Within PBE0, N on O's site in rutile SnO2 (P42/mnm) (remark: N_O(+4) may not be converged; the host may rearrange around N_O(+4)) is found to have a charge-state transition level (0/4+) referenced to the VBM of 1.16 eV. The Cl-vacancy pair (Cl_O–V_O) in zinc oxide was studied in r²SCAN, where its charge-state transition level (1+/3+) referenced to the VBM equals 0.26 eV.